| Formula | Case | Theory | Remark | Electric quadrupole coupling constant C_Q of the O-17 nucleus [MHz] |
|---|---|---|---|---|
| amorphous Ga2O3 | O atom (bonded to 3 Ga; 2.93 Å from the defect) at an O vacancy (charge 0; the missing O was bonded to 3 Ga; nearest metals Ga at 1.4 Å, Ga at 1.6 Å, Ga at 2.3 Å, Ga at 3.1 Å and Ga at 3.6 Å) | LAK on r²SCAN geometries | such values missed their lab check; a learned potential made the glass | 6.06 |